Calculated properties

RPBE on rescaled r2SCAN geometries run on cubic Cu (Fm-3m, no. 225), interstitial-substitutional N-P pair (P on the Cu site), 108-site supercell, 4.02 Å apart, sharing 1 host neighbour, N beside 6 Cu (remark: not checked against measurements; may not be converged with the k-mesh) finished: binding energy of the complex (positive if association is favoured) = -0.019 eV